Computed values

Within DFT (LDA), the (100) surface of CaFeCoC2 in I-4m2 (5.1 Å film) is found to have an average DOS within approximately ±0.2 eV of the Fermi level of 0.456 states/eV per atom.
Within DFT-PBEsol, the (110) surface of TaNbW2 in Fm-3m (11.3 Å film) is found to have an average DOS within approximately ±0.2 eV of the Fermi level of 0.787 states/eV per atom.
Within PBEsol+SOC, hexagonal FeCo$_4$Pt in P6/mmm is found to have an average DOS within approximately ±0.2 eV of the Fermi level of 0.810 states/eV per atom, a largest single-site spin moment (m$_{max}$) of 2.627 μ_B and a maximum absolute site-resolved orbital moment m$_{orb}$ of 0.073 μ_B.
the tetragonal RhAuIn$_4$ (101) surface in P4/mmm (14.8 Å film) was studied in DFT-r2SCAN (remark: doubtful), where its average DOS within approximately ±0.2 eV of the Fermi level equals 0.457 states/eV per atom.
A slab cut parallel to the (110) plane of MgSc$_3$Pd$_2$ (about 12 Å thick, with Li for the outermost Mg) was studied in DFT-PBEsol, where its average DOS within approximately ±0.2 eV of the Fermi level equals 0.926 states/eV per atom.
Within r2SCAN+rVV10, Ru2Si in C2/m is found to have an average DOS within approximately ±0.2 eV of the Fermi level of 0.624 states/eV per atom.
The (100) surface of BaCaPt in P4/nmm (9.4 Å film) was studied in r2SCAN+rVV10, where its average DOS within approximately ±0.2 eV of the Fermi level equals 0.482 states/eV per atom.
A slab cut parallel to the (110) plane of CaZnIn$_4$ (about 13 Å thick (on the ordered crystal's own axes), with Sr for the outermost Ca) was studied in DFT-HSE06 (remark: doubtful), where its average DOS within approximately ±0.2 eV of the Fermi level equals 0.330 states/eV per atom.